When monoclinic ordered AlAs<sub>0.875</sub>Sb<sub>0.125</sub> (#6) is calculated with vdW-DF-C09, the calculated direct gap E<sub>g</sub>,dir is 1.348 eV.
We ran HSE06@PBE on KLiTaNbO6 (R3) and found that its calculated direct gap E<sub>g</sub>,dir is 4.414 eV.